Compound, Space group, Functional, Result
Sr3Au2In7, C2/m, r2SCAN+SOC, mean density of states in a window of roughly ±0.4 eV centred on EF 0.391 states/eV per atom
Nb2MoAl3N6, P3m1, PBEsol, mean density of states in a window of roughly ±0.4 eV centred on EF 0.506 states/eV per atom
Sc4SbTe3S, Cm, SG4, mean density of states in a window of roughly ±0.4 eV centred on EF 0.339 states/eV per atom
Tl2TiFCl4, P4/mmm, HSE06, calculated widest band gap in the vicinity of the Fermi level 2.325 eV; calculated energy gap between occupied and unoccupied states 2.325 eV; highest spin moment of any atom 0.757 μ_B